Crystal, System, Theory, Remark, d_avg(Sb–F) [Å], ⟨r(Sb–O_OH)⟩ [Å], Number of solute–H···OH₂ hydrogen bonds to the outer waters, "Hydrogen-bond number N_HB (donor: outer waters, acceptor: solute)"
[SbF₂(OH)₃]²⁻(aq), "roughly square pyramidal, singlet", B3LYP-D4/C-PCM with 12 explicit outer waters, a species often fell apart among outer waters, 2.474, 2.074, 2, 9